Ba-Pt-Pb compound BaPt2Pb2 (P2_1/m)
functional: r²SCAN
magnetization M: 0.00 μB/atom

Sc5Ru (C2/m)
functional: r²SCAN
magnetization M: 0.00 μB/atom